Computed values

According to r2SCAN meta-GGA, orthorhombic SnB4S7 (Pmn2_1, #31) has an electrons per atom (filled shells, Sn 5s) of 1.9, a band centre from the valence band top (filled shells, Sn 5s) of -5.08 eV, an electrons per atom (filled shells, Sn 5p) of 1.6, an electrons per atom (filled shells, B 2p) of 2.3, an electrons per atom (filled shells, S 3p) of 4.3 and a band centre from the valence band top (filled shells, S 3p) of -3.68 eV.